Calculated properties

compound; case; functional; remark; log10 of the uptake rate on Cu(111) over that on Si2N2O (150 °C)
bare Cu(111) versus amorphous Si2N2O with 1.7 NH2, 3.4 OH and 3.4 NH per nm²; initial uptake of tetrakis(tert-butoxo)hafnium with no inhibitor, precursor at 10 Pa; transition-state theory on rev-vdW-DF2//r²SCAN+rVV10 (no better than guessing on published processes); "this method missed its lab check on sticking probabilities; first steps on ideal surfaces, not a film's selectivity; one patch of a glass that a learned potential made; the slab has a lower form; this approach missed its lab check on selectivity"; -3.4